Calculated properties

Crystal & System & Theory & Remark & Result \\
\hline
a-InGaZnO4 obtained at a quenching rate of 3 K ps⁻¹ & Ga atom (bonded to 4 O; 2.61 Å from the defect) at an O vacancy (charge 0; the missing O was bonded to 2 Ga and 1 Zn; nearest metals Zn at 1.4 Å, Ga at 1.6 Å, Ga at 2.6 Å, Ga at 3.2 Å and Zn at 3.5 Å) & LAK on r²SCAN geometries & such values missed their lab check; a learned potential made the glass & quadrupole coupling C_Q of ⁷¹Ga 25.0 MHz \\
amorphous SiO2 with 4.1 OH per nm² & band of the bend of OH bonded to Si (the highest in wavenumber of 3 such; one mode per cell) at the reacting site before the step O-H* + SiH3(NiPr2) → O-SiH3* + HNiPr2, 1.5 nm² cell & rev-vdW-DF2 & not checked against measurements; one small patch, and a learned potential made the glass & infrared intensity (per cell, field normal to the surface) 25 km/mol \\